Computed values

C at the (310)[001] Σ5 STGB of bcc W (interstitial impurity, 6.3 impurity atoms per nm²) was studied in LAK + Landauer transport (remark: the same calculation in r2SCAN missed its lab check on pure metals' clean boundaries; the solute changed the boundary's structure; may not be converged), where its increase in resistance-area product over the clean boundary equals 1.12 fΩ m², its RA product equals 2.40 fΩ m², its ⟨R⟩, average electron reflection probability equals 64.8 % and its area-normalized Landauer conductance equals 0.2695 ×10¹⁵ S/m².